| compound | space group | functional | DOS within ~0.2 eV of EF [states/eV per atom] |
|---|---|---|---|
| LiAg4 | Immm | optPBE-vdW | 0.270 |